Calculated properties

At the r²SCAN level, LiBC (P6_3/mmc) shows an elastic stiffness constant C11 of 671 GPa, an elastic stiffness constant C12 of 88.9 GPa, an elastic stiffness constant C13 of -6.6 GPa, an elastic stiffness constant C33 of 203 GPa and an elastic stiffness constant C44 of 56.7 GPa.
According to r²SCAN, Mg6Bi2AsN (Fm-3m) has an elastic stiffness constant C11 of 125 GPa, an elastic stiffness constant C12 of 31.0 GPa and an elastic stiffness constant C44 of 31.8 GPa.
At the r2SCAN+U+rVV10 level, Mn5NiO12 (C2/m) shows an elastic stiffness constant C44 of 12.8 GPa, an elastic stiffness constant C55 of 12.9 GPa, an elastic stiffness constant C66 of 154 GPa, an elastic stiffness constant C15 of 5.3 GPa, an elastic stiffness constant C25 of -5.2 GPa and an elastic stiffness constant C35 of 0.0 GPa.
According to r²SCAN, ZnAgTi2 (P4mm) has an elastic stiffness constant C11 of 197 GPa, an elastic stiffness constant C12 of 46.1 GPa, an elastic stiffness constant C13 of 106 GPa, an elastic stiffness constant C33 of 147 GPa, an elastic stiffness constant C44 of 87.2 GPa and an elastic stiffness constant C66 of 28.6 GPa.
At the r²SCAN level, VCaAsO6 (P-31c) shows an elastic stiffness constant C11 of 279 GPa, an elastic stiffness constant C12 of 143 GPa, an elastic stiffness constant C13 of 62.4 GPa, an elastic stiffness constant C33 of 139 GPa, an elastic stiffness constant C44 of 47.9 GPa and an elastic stiffness constant C15 of 23.3 GPa.
According to r²SCAN, Sn4PdRh3 (Pm) has an elastic stiffness constant C11 of 222 GPa, an elastic stiffness constant C12 of 134 GPa, an elastic stiffness constant C13 of 107 GPa, an elastic stiffness constant C22 of 143 GPa, an elastic stiffness constant C23 of 104 GPa and an elastic stiffness constant C33 of 120 GPa.
At the r²SCAN level, SrBa2Ge6 (Immm) shows an elastic stiffness constant C44 of 24.1 GPa, an elastic stiffness constant C55 of 7.8 GPa and an elastic stiffness constant C66 of 17.3 GPa.
According to r²SCAN, Zr3PN6 (Cmc2_1) has an elastic stiffness constant C44 of 106 GPa, an elastic stiffness constant C55 of 105 GPa and an elastic stiffness constant C66 of 51.7 GPa.